{"compound": "La3TeS2", "space_group": "P-3m1", "method": "PET-OMat-S (machine-learned potential)", "B0 [GPa]": 68}